orthorhombic LiB$_2$C$_5$N (Amm2) was studied in r2SCAN meta-GGA, where its ΔE$_f$ equals -0.39 eV/atom.